DFT results

When hexagonal Sn₆Ni₆La (space group P6/mmm, #191) is calculated with PBE, the maximum local spin moment is 0.000 μB.